DFT results

Within scalar-relativistic PBE0, the Br + Y system (two neutral atoms in free space) (pair energy minus the sum of the isolated-atom energies, lowest state found) (remark: not checked against measurements) is found to have an interaction energy (0.7 Å apart) of 668.1 eV, an interaction energy (0.8 Å apart) of 415.4 eV, an interaction energy (0.9 Å apart) of 271.1 eV, an interaction energy (1 Å apart) of 181.0 eV, an interaction energy (1.1 Å apart) of 121.8 eV and an interaction energy (1.2 Å apart) of 82.62 eV.
Within DD-r2SCAN, vanadium (V, which isn't a vacancy) on Si's site in 4H-SiC (space group P63mc) (on the quasi-cubic site of Si, net spin 1 μB at charge 0 and 2 μB at charge -1) (remark: such barriers missed their lab check, and real ones can be far lower) is found to have a classical capture barrier from the configuration-coordinate curves (electron capture at charge 0) of 0.84 eV, a Marcus capture barrier (electron capture at charge 0) of 0.77 eV, a classical capture barrier from the configuration-coordinate curves (hole capture at charge -1) of 2.04 eV and a Marcus capture barrier (hole capture at charge -1) of 1.79 eV.
polar o-Hf₀.₅Zr₀.₅O₂ with 6.25% of the cations replaced by Ge (uniform switching with polar-spacer interchange, (001) film, ε_biax = +1%, one quasirandom Hf₁₅Zr₁₅Ge₂O₆₄ cell) was studied in r2SCAN+rVV10, where its mean travel of the anions relative to the cations equals 0.447 Å and its effective charge of an anion over its travel equals -1.89 e.
Within DFT (r2SCAN), an O atom (bonded to 2 In and 2 Zn; 3.49 Å from the defect) at an O vacancy (charge 0; the missing O was bonded to 3 In and 1 Zn; nearest metals In at 1.5 Å, Zn at 1.8 Å, In at 2.3 Å, In at 2.9 Å and Zn at 3.3 Å) in amorphous InGaZnO_x (In/Ga/Zn molar ratio 5/1/6) (remark: such values missed their lab check; a learned potential made the glass) is found to have a quadrupole coupling C_Q of ¹⁷O of 2.84 MHz and a field-gradient asymmetry η of 0.56.
A Si atom (bonded to 1 H at 1.53 Å and 4 O at 1.70 to 1.74 Å; bonded to the added H; 0.6 Å into the amorphous SiO2 from the interface) at interstitial H (charge -1; 0.8 Å into the amorphous SiO2 from the interface) in a stack of monoclinic-phase (001) HfO₂ on top of a-SiO₂ was studied in HSE06 ΔSCF (remark: atoms' shifts narrowly missed their lab check; one small model of the interface; the frozen core made Si's shifts 12% too large in test molecules), where its core-level Si 2p binding-energy shift (relative to the same atom without the defect) equals -1.09 eV.
Within DFT (r2SCAN), an O atom (bonded to 1 Ga and 3 Zn; 2.90 Å from the defect) at an O vacancy holding one H (charge +1; as H on metal; the missing O was bonded to 2 Ga and 1 Zn; nearest metals Ga at 1.8 Å, Ga at 1.9 Å, Zn at 2.6 Å, Zn at 3.0 Å and Zn at 3.2 Å) in low-density amorphous structure of InGaZnO₄ at 5.24 grams per cubic centimetre (remark: not checked against measurements; a learned potential made the glass; without the cell's charged background, about 0.2 eV higher per unit of positive charge; with the core hole its sign may differ) is found to have an initial-state O 1s binding-energy shift (relative to its element's mean in the defect-free film) of 0.04 eV and an initial-state O 1s binding-energy shift (relative to the same atom without the defect) of 0.18 eV.
Within transition-state theory on optB88-vdW//r2SCAN+rVV10, the reaction Cl* + MoOCl4 → MoOCl5* (bound by one of its O in the place of that Cl) on chlorinated (-111) face of monoclinic-phase HfO₂ with 2.3 singly coordinated and 6.9 bridging Cl ligands per nm² (10 Pa gas pressure, 1.31 nm² cell) (remark: r2SCAN+rVV10 missed its lab check on sticking probabilities; includes the strain of a crowded layer; the product can fall back, so it assumes a further step that takes 1 s) is found to have a log10 of the net rate per site in s⁻¹, ignoring competing reactions (150 °C) of -11.9, a log10 of the net rate per site in s⁻¹, ignoring competing reactions (250 °C) of -12.2, a log10 of the net rate per site in s⁻¹, ignoring competing reactions (350 °C) of -12.4 and a log10 of the net rate per site in s⁻¹, ignoring competing reactions (450 °C) of -12.6.
Within DFT (r2SCAN), the 180° domain boundary on (11-20) in wurtzite CdS (a-plane (armchair) inversion domain boundary, -3% basal-plane biaxial strain) (remark: not checked against measurements) is found to have a wall energy of 152.4 mJ/m², a barrier for the whole wall to move one step of 127.1 mJ/m² and a change in polarization across the wall of 117.2 μC/cm².
Vacancy-trapped boron in cubic Co (space group Fm-3m, #225) (FM, B coordinated by 12 Co) was studied in PBEsol on rescaled RPBE geometries (remark: not checked against measurements), where its binding energy of interstitial B to the vacancy (positive if they attract, without zero-point energy) equals 1.54 eV and its binding energy of interstitial B to the vacancy (positive if they attract, with zero-point energy from RPBE) equals 1.64 eV.
Within transition-state theory with Eckart tunneling on r2SCAN-D4//ωB97X-D3(BJ), the reaction SiH₃N(CH₃)₂(g) + SiH₂Cl₂(g) → CH₃N(CH₃)SiH₂SiHCl₂(g) + H₂(g) (remark: not checked against measurements) is found to have a log10 of the rate constant in cm³ molecule⁻¹ s⁻¹ (100 °C, high-pressure limit) of -41.7, a log10 of the rate constant in cm³ molecule⁻¹ s⁻¹ (200 °C, high-pressure limit) of -36.2, a log10 of the rate constant in cm³ molecule⁻¹ s⁻¹ (300 °C, high-pressure limit) of -32.5 and a log10 of the rate constant in cm³ molecule⁻¹ s⁻¹ (400 °C, high-pressure limit) of -29.9.
The reaction O-[C3H9Si]* + HfCl4 → O-HfCl3* + [C3H9Si]Cl at a full inhibitor layer of (dimethylamino)trimethylsilane (bound by SiMe3(NMe2) + H* → SiC3H9* + C2H7N; 2.7 per nm²) on a-MoO₃ surface (4.1 OH nm⁻²) representing the native oxide of molybdenum (1.46 nm² periodic slab model) was studied in ωB97M-V//r2SCAN+rVV10 (remark: not checked against measurements; an unconfirmed saddle; one patch of a glass that a learned potential made), where its transition-state energy (relative to the separated reactants) equals 0.49 eV and its activation barrier (from the adsorbed state) equals 1.58 eV.
Within HSE06-D3(BJ)//r2SCAN+rVV10, the etch step (*Si)Ge(OH)3 + HF(g) → *SiH + GeF(OH)3(g) (HF breaking the last Ge-Si back bond) on Si(111), with one H on each top Si atom (1.15 nm² cell) (remark: r2SCAN+rVV10 missed its lab check on barriers) is found to have an activation barrier (from the adsorbed state) of 2.18 eV, a transition-state energy (relative to the separated reactants) of 1.62 eV and a reverse barrier (from the adsorbed products) of 1.76 eV.